DFT results

| Compound | Space group | System | Functional | Remark | Result |
|---|---|---|---|---|---|
| Mo(321): cyclo[CCHCHCHCHCH]* → cyclo[CCCHCHCHCH]* + H* | - | - | r²SCAN+rVV10//rev-vdW-DF2 | the same calculation in rev-vdW-DF2 missed its lab check | intrinsic activation energy of the surface step, from the adsorbed reactant 0.54 eV |
| interstitial O in amorphous In-Zn-O with an In/Zn atomic ratio of 2/1 | - | at a site where it rests at charge 0 as a peroxide ion, with O bonded to Zn at 2.08 Å, In at 2.18 Å, In at 2.44 Å, and O bonded to In at 2.26 Å, In at 2.27 Å, Fermi level at the conduction band minimum, against ½O2 | HSE06 (relaxed in HSE06) | a learned potential made the glass; not checked against measurements, and a related check on crystals missed; one site in one model | defect formation energy E^f[X^q] for q = 0 1.20 eV |
| IrSn2 | #225 | r2SCAN structure | LAK + Boltzmann transport with a constant relaxation time | the same calculation in r2SCAN missed its lab check on Hall coefficients for a constant mean free path | normal Hall coefficient at 295 K (low field, negative for n-type conduction) 3.27 ×10⁻¹⁰ m³/C |
| AlMe2Cl adsorbed on dried amorphous SiO2, with strained, exposed Si and 1.4 free OH per nm² | - | coverage 0.69 per nm², intact | ωB97M-V//r²SCAN+rVV10 | the same calculation in r2SCAN+rVV10 missed its lab check; one small patch, and a learned potential made the glass; counts from the monomer, though the vapour can be largely dimers; the surface is metastable, as it has a lower form; at best metastable, as a reacted form is lower in r2SCAN+rVV10 | adsorption energy E_ads (negative = exothermic) -1.75 eV |
| non-crystalline In-Ga oxide of metal composition In:Ga = 1:1 | - | Ga atom (bonded to 4 O; 3.50 Å from the defect) at an O vacancy holding one H (charge -1; as H on metal; the missing O was bonded to 1 In and 2 Ga; nearest metals Ga at 1.9 Å, Ga at 2.1 Å, In at 2.2 Å, In at 3.5 Å and Ga at 3.7 Å) | r²SCAN | not checked against measurements; a learned potential made the glass; metals trap two of the electrons, and in HSE06 such forms are almost never as stable as charge +1; without the cell's charged background, about 0.2 eV higher per unit of positive charge; with the core hole its sign may differ | initial-state Ga 1s core-level binding energy shift relative to the Ga average in the defect-free film 0.21 eV; initial-state gallium 1s core-electron binding energy minus that of the same atom without the defect 0.04 eV |
| HCN on the silicon-terminated PtSi(011) surface, Miller index referred to axes b < a < c | - | - | detailed balance with unit sticking on RPBE//rev-vdW-DF2 | the same calculation in rev-vdW-DF2 missed its lab check on binding energies | log10(k_des/s⁻¹) at 200 °C 9.3; log10(k_des/s⁻¹) at 300 °C 10.6; log10(k_des/s⁻¹) at 400 °C 11.5 |
| amorphous mixed oxide of indium, gallium and zinc in the atomic proportions 2:3:1 | - | O atom (bonded to 3 In; 3.50 Å from the defect) at an O vacancy (charge 0; the missing O was bonded to 1 In and 3 Ga; nearest metals In at 1.8 Å, Ga at 2.0 Å, Ga at 2.3 Å, Ga at 2.3 Å and Zn at 3.5 Å) | r²SCAN | such values missed their lab check; a learned potential made the glass; the sign means little, as η is near 1 | ¹⁷O quadrupole coupling constant (C_Q) 5.07 MHz; quadrupolar asymmetry parameter ηQ 0.92 |
| Ne–Al pair (neutral atoms, isolated) | - | lowest electronic state found | scalar-relativistic r²SCAN | - | HOMO energy at 1.5 Å -2.96 eV; HOMO energy at 1.6 Å -2.99 eV; HOMO energy at 1.8 Å -3.05 eV; HOMO energy at 2 Å -3.10 eV; HOMO energy at 2.2 Å -3.16 eV; HOMO energy at 2.4 Å -3.20 eV |
| a-InGaZnO4 with interstitial O | - | charge -1, with O bonded to Zn at 2.11 Å, In at 2.13 Å, In at 2.21 Å | r²SCAN | a learned potential made the glass | Bader charge on that O atom -0.94 e |
| short-circuited capacitor of (100)-oriented tetragonal ZrO2 (space group P42/nmc) with (110)-oriented tungsten electrodes | - | 8 cation planes thick, clamped to the polar phase's lattice, pseudocubic indices, fourfold axis in the plane along the polar phase's long axis, bcc W strained to fit the film, abrupt single-domain model, planes counted from an interface, mean of both sides | r²SCAN+rVV10 | not checked against measurements | PDOS of cation plane 1 at the Fermi level 0.18 per eV per cation; PDOS of cation plane 2 at the Fermi level 0.01145 per eV per cation; PDOS of cation plane 3 at the Fermi level 0.00084 per eV per cation; PDOS of cation plane 4 at the Fermi level 8.6e-05 per eV per cation |
| oxygen vacancy (V_O) in the vicinity of the HfO2/Si(001) interface | - | 0.3 Å into the amorphous HfO2 from interface 1, the upper (001) face of Si against HfO2, at a site bonded to 1 Hf + 2 Si, Fermi level at the VBM of Si, against O2 molecules | r²SCAN | one site in one model; not checked against measurements | E^f (q = +1) 5.69 eV |
| clean (111) surface of copper | - | reaction thiophene → C4H3S* + H* (by C-H scission), 0.88 nm² cell | rev-vdW-DF2//r²SCAN+rVV10 | not checked against measurements | reaction energy before product desorption, relative to the separated reactants, with the surface annealed -0.13 eV |